When the reaction O-H* + Ru(tmm)(CO)3 → O-Ru(CO)3(tmm·H)* (Ru(tmm)(CO)3 = tricarbonyl(trimethylenemethane)ruthenium) at a full inhibitor layer of (dimethylamino)trimethylsilane (bound by SiMe3(NMe2) + H* → SiC3H9* + C2H7N; 3.9 per nm²) on a-Ta2O5 with an OH site density of 4.7 sites/nm² (1.27 nm² supercell, gas pressure 10 Pa) is calculated with transition-state theory on HSE06-D3(BJ)//r²SCAN+rVV10 (remark: not checked against measurements; a structure isn't fully relaxed; from a constrained structure, not a true saddle; one patch of a glass that a learned potential made; the slab has a lower form; with estimated vibrations), the log k (base 10, k in s⁻¹) for the surface reaction from the adsorbed state at 250 °C is -48.4. We ran DFT (r2SCAN) on H at a symmetric tilt GB (Σ11, GB plane (113), rotation axis [1-10]) in Mo (bcc) (solute in interstitial positions, 1.01 per nm² of boundary area) and found that its minimum H-Mo internuclear distance is 2.04 Å, its q_Bader(H solute) is -0.44 e and its increase in normal expansion over the pure, solute-free grain boundary is 0.00 Å. When C at the (10-11)[1-210] symmetric tilt grain boundary in hcp Ru (interstitial, 2.53 solute atoms per nm²) is calculated with DFT (r2SCAN), the minimum C-Ru internuclear distance is 1.94 Å, the q_Bader(C solute) is -0.81 e and the increase in normal expansion over the pure, solute-free grain boundary is 0.12 Å. We ran r²SCAN+rVV10 on the band of the Si-H stretch of SiH bonded to three Si (the higher in wavenumber of 2 such; one mode per cell) at the reacting site after the step Si-H* + SiMe3(NMe2) → Si-SiMe3* + HNMe2 on Si(110):H with one H on every atop site (A_cell = 1.3 nm²) (remark: not checked against measurements; this method's intensities are noisy on Si and Ge, and weak ones by twofold or more; the product may have lower forms) and found that its infrared band strength per cell for out-of-plane polarisation is 2.9 km/mol. We ran r²SCAN ΔSCF on r²SCAN+rVV10 geometries on an O atom (in C8H10O2Ru; bonded to C, and to 2 W of the surface) of the adsorbed product of the step Ru(dmbd)(CO)3 → Ru(dmbd)(CO)2* + CO* (dmbd = 2,3-dimethylbutadiene) on bare W(110) (coverage 0.88 per nm²) (remark: its lab check passed, but had no case like this; the product may have lower forms) and found that its Fermi-referenced O 1s XPS binding energy calibrated to a single measured peak is 531.44 eV. We ran DFT-PBEsol on the stack of bcc tantalum (110) topped by hcp ruthenium (0001) (lower crystal first, 9:11 ratio of surface cells, max. strain 0.1%, 5° between close-packed directions of adjacent crystals) (remark: the same calculation in r2SCAN missed its lab check; an idealized interface) and found that its work of adhesion between the lower Ta and the upper Ru is 5.49 J/m². When an F atom (bonded to C; one of 3 alike) of intact adsorbed CF3COOH on pristine RuAl (110) facet (at a coverage of 1.00/nm²) is calculated with RPBE ΔSCF on r²SCAN+rVV10 geometries (remark: not checked against measurements), the F 1s binding energy shift relative to F bonded to C in gas-phase CF3COOH (work function of the adsorbate-free surface added) is -2.07 eV. When an O atom (bonded to 2 Ga; 3.84 Å from the defect) at interstitial H (charge +1; as a hydroxyl; nearest metals Zn at 2.5 Å, Zn at 2.7 Å, Zn at 2.8 Å, Ga at 2.8 Å and Ga at 3.1 Å) in amorphous Ga-Zn mixed oxide with a molar Ga-to-Zn ratio of 1:2 is calculated with HSE06 on r²SCAN geometries (remark: such values missed their lab check; a learned potential made the glass; includes a lasting rearrangement of the glass; the sign means little, as η is near 1), the ¹⁷O quadrupole coupling constant (C_Q) is -4.95 MHz. When a Zn atom (bonded to 4 O at 1.90 to 2.03 Å) (the higher in coupling of 2 such) in amorphous indium gallium zinc oxide with an atomic ratio of In:Ga:Zn = 1:1:4 (defect-free, melt-quenched sample 3) is calculated with HSE06 on r²SCAN geometries (remark: such values missed their lab check; a learned potential made the glass), the ⁶⁷Zn C_Q is 19.9 MHz. When a surface N atom (bonded to 2 H and Si, and to Al of the adsorbate; 0.9 Å below the adsorbate-free surface's top heavy atom) beside intact adsorbed AlMe2(OiPr) on a-Si3N4 surface at coverages of 4.3 nm⁻² for NH2 and 4.3 nm⁻² for NH (at a coverage of 0.86/nm²) is calculated with r²SCAN+rVV10 (remark: one small patch, and a learned potential made the glass; the surface is metastable, as it has a lower form), the nitrogen–hydrogen bond length is 1.02 Å, the nitrogen–silicon bond length is 1.82 Å and the bond length between surface N and adsorbate Al is 2.02 Å. When an In atom (bonded to 5 O at 2.06 to 2.37 Å) in amorphous indium gallium zinc oxide with an atomic ratio of In:Ga:Zn = 1:2:1 (defect-free, melt-quenched sample 2) is calculated with LAK on r²SCAN geometries (remark: such values missed their lab check, which had only other elements; a learned potential made the glass), the ¹¹⁵In quadrupole coupling C_Q (eQV_zz/h) is -243 MHz. When the splitting of Ta(CH3)2* into Ta(CH3)* and CH3* on the Al3Ta(110) surface with aluminum as the outermost layer is calculated with r²SCAN+rVV10//rev-vdW-DF2 (remark: the same calculation in rev-vdW-DF2 missed its lab check; the saddle has no imaginary mode on a rigid slab), the forward barrier E_a,fwd, referenced to the adsorbed reactant is 0.87 eV. When an F atom (in C5HF6O2, which has no bond to the surface; bonded to C; one of 6 alike) of reacted hexafluoroacetylacetone (enol) (split into C5HF6O2 (with no bond to the surface) and H (on O)) on surface-hydroxylated (0001) α-Al2O3 (areal density of bridging OH = 15.3 nm⁻²) (at a coverage of 0.73/nm²) is calculated with PBEsol ΔSCF on r²SCAN+rVV10 geometries (remark: its lab check passed, but had no case like this; other products may be lower), the F 1s core-level binding energy (CLBE, from the surface's pre-adsorption vacuum level, aligned to one measured peak) is 692.47 eV. We ran r²SCAN+rVV10 on the reaction SiH2Cl2(g) + H* → SiH2Cl* + HCl(g) (exchange with a surface group; the two bonds swap partners) at a surface Si atom on H-covered 4H-SiC(0001) (lateral cell area of 0.98 nm²) (remark: not checked against measurements) and found that its activation barrier relative to the adsorbed state is 3.01 eV, its TS energy vs. separated reactants is 2.81 eV, its barrier for the back reaction of the adsorbed products is 1.88 eV and its overall energy barrier including desorption (largest rise from any state to a later one) is 3.01 eV. When an O atom (bonded to 1 Ta at 2.12 Å and 3 Hf at 2.17 to 2.22 Å; 2.0 Å into the amorphous HfO2 from the electrode's outer plane) in a stack of non-crystalline HfO2 confined between the (001) faces of two TaN electrodes is calculated with PBEsol ΔSCF on r²SCAN geometries (remark: atoms' shifts narrowly missed their lab check; one small model of the interface; the shift's zero is unsure by a few tenths of an eV), the ΔBE(O 1s) vs. the mean in amorphous HfO2 at 3–5.5 Å from the metal is 0.23 eV, the O 1s binding energy shift due to initial-state effects, relative to the mean over O atoms in the amorphous HfO2 lying 3 to 5.5 Å from the metal is 0.39 eV and the final-state part of the O 1s CLS (vs. a-HfO2 mean, 3–5.5 Å from the metal) is -0.16 eV. We ran LAK on r²SCAN geometries on an O atom (bonded to 2 In and 1 Ga; 2.72 Å from the defect) at an O vacancy holding one H (charge -1; as H on metal; the missing O was bonded to 2 In and 1 Ga; nearest metals Ga at 1.8 Å, In at 2.2 Å, In at 2.4 Å, Ga at 3.4 Å and Zn at 3.5 Å) in amorphous indium gallium zinc oxide with an atomic ratio of In:Ga:Zn = 3:1:2 (remark: such values missed their lab check; a learned potential made the glass; it may ionize in a larger cell; metals trap two of the electrons, and in HSE06 such forms are almost never as stable as charge +1) and found that its ¹⁷O quadrupole coupling constant (C_Q) is 4.61 MHz. When a regular Zn-O bond near the interface of amorphous HfO2 on amorphous InGaZn4O7 (1.9 Å into the amorphous InGaZn4O7 from interface 2, total charge 0, reaction: among the atoms of Zn-O + HF, a step that breaks Zn-O, Zn-F, O-Hf, Hf-O and O-H and forms Zn-F, O-Hf, O-H and Hf-O) is calculated with RPBE (remark: one path at one site in one model; a more direct path may be much lower; may include a change elsewhere in the stack; an end point may not be fully relaxed; not checked against measurements), the activation barrier in the forward direction is 1.12 eV and the energy of the transition state relative to the final state is 0.74 eV. When an In atom (bonded to 6 O; 2.71 Å from the defect) at interstitial H (charge -1; as a hydroxyl; nearest metals Ga at 2.2 Å, Zn at 2.4 Å, In at 2.7 Å, Ga at 2.8 Å and Zn at 2.9 Å) in amorphous InGaZnO4 of low density (5.53 g/cm³) is calculated with HSE06 on r²SCAN geometries (remark: such values missed their lab check, which had only other elements; a learned potential made the glass; metals trap two of the electrons, and in HSE06 such forms are almost never as stable as charge +1; includes a lasting rearrangement of the glass), the ¹¹⁵In quadrupole coupling C_Q (eQV_zz/h) is -216 MHz. We ran rev-vdW-DF2 on Al(CH3CH(CH2)CH3)(iPr-amd) adsorbed on Al/Ni-terminated NiAl(110) (iPr-amd: N,N'-diisopropylacetamidinate) and found that its d_max(C-N) within the adsorbate is 1.50 Å. When the reaction Hf(OtBu)4 → HfC16H36O4(H)* (in which the surface's O-H bond parts, with what it took from the surface in brackets; Hf(OtBu)4 = tetrakis(tert-butoxo)hafnium) on amorphous MoO3 with 4.1 OH/nm² (model of the native oxide on Mo) (slab cell with a surface area of 1.46 nm²) is calculated with optB88-vdW//r²SCAN+rVV10 (remark: not checked against measurements; one patch of a glass that a learned potential made), the ΔE_r for forming the adsorbed products from the non-interacting reactants, with the surface annealed is -2.48 eV. When the aqueous conversion of [Sc(H3SiO4)(H2O)5]²⁺ (octahedral, singlet, ligand bound by 1 O, protonated at O ×3) to [Sc(H3SiO4)(H2O)6]²⁺ (capped octahedral, singlet, ligand bound by 1 O, protonated at O ×3) (balanced by liquid water; ligand, in any protonation state: silicate) is calculated with ωB97M-V/SMD//B3LYP-D4 with 12 explicit outer waters and a learned potential's vibrations (remark: not checked against measurements; unsure by about 10 kJ/mol), the standard Gibbs energy change at 25 °C is 13.0 kJ/mol. When solid Ru(C9H12)(C10H8) (C9H12 has SMILES C1=CC2CC=CC(C1)C2, C10H8 has SMILES c1ccc2ccccc2c1) (molecular crystal in the P-1 structure, primitive cell of 2 formula units) is calculated with rev-vdW-DF2 (remark: this method missed its lab check on differences between like compounds), the ΔZPE of sublimation is -2.7 kJ/mol. When HI on clean anatase TiO2(101) (intact molecule, surface coverage 0.86 nm^-2) is calculated with r²SCAN+rVV10 (remark: at best metastable, as a reacted form is lower in r2SCAN+rVV10), the slab deformation energy is 0.11 eV, the deformation energy of the adsorbate is 0.02 eV, the interaction energy of the deformed adsorbate and surface is -0.67 eV, the non-local dispersion part of the adsorption energy is -0.20 eV, the ΔZPE of adsorption is 0.04 eV and the highest harmonic wavenumber of the adsorbate is 1814 cm^-1. We ran r²SCAN+rVV10 on the etch step CCl4(g) → CCl (on 4 Ti) + 3 Cl (each on 3 Ti) (CCl4 breaking its C-Cl bond) on Ti (0001) surface, no adsorbates (A = 1.19 nm² per surface cell) (remark: not checked against measurements; no saddle was found; r2SCAN+rVV10's magnetism here may be an artefact) and found that its activation energy from the initial state is 0.00 eV.